Q: What does r2SCAN, with independent particles give for As (arsenic) (R$\bar{3}$m, no. 166) (gap: own, wavelength: 248, period: 100, width: 30, height: 150)?
A: The n$_{film}$(248 nm) is 2.39 and the thin-film extinction coefficient (k) at λ = 248 nm is 2.30.